DFT-PBEsol predicts that cadmium ejected from its lattice site in GaP under an applied strain of +1% has a Frenkel energy of 4.46 eV.